Formula	Case	Method	Remark	Quadrupole coupling C_Q of ¹⁷O [MHz]	Field-gradient asymmetry η
non-crystalline InGaZnO$_{4}$ formed by cooling at 270 kelvin per picosecond	O atom (bonded to 3 In; 3.22 Å from the defect) at an O vacancy holding one H (charge +1; as H on metal; the missing O was bonded to 1 In and 3 Zn; nearest metals Zn at 1.9 Å, Zn at 2.3 Å, In at 2.6 Å, Zn at 2.9 Å and Ga at 3.2 Å)	r2SCAN	such values missed their lab check; a learned potential made the glass; includes a lasting rearrangement of the glass	5.50	0.56